First-principles data

Crystal, Space group, Theory, Remark, Mixing energy relative to Y₂IrAuC and Y₂IrAgC in the P4/mmm structure [meV atom⁻¹]
Y₄Ir₂AgAuC₂, I4/mmm, r2SCAN+SOC, doubtful: the cell and its end members may not have kept one structure, -1.152